{"compound": "ClFeO", "space_group": "No. 59", "system": "2D sheet, 1 ML", "lab value": "bulk ClFeO (Pmmn): band gap = 1.9 eV", "method": "LDA", "remark": "not the ground state", "calculated E_gap [eV]": 0.00}
{"compound": "FeCo2Ni3", "space_group": "C2/m", "method": "PBEsol", "net spin moment [μB/atom]": 1.28}
{"compound": "vanadium niobium oxide VNbO4", "space_group": "No. 113", "method": "PBEsol", "ΔHf [eV atom⁻¹]": -2.60}
{"compound": "stishovite (O2Si)", "space_group": "No. 136", "system": "(100)-oriented surface, slab thickness = 6.3 Å", "lab value": "O2Si (amorphous): ionisation energy = 9.4 eV", "method": "PBEsol", "valence band maximum below the vacuum level [eV]": 8.74}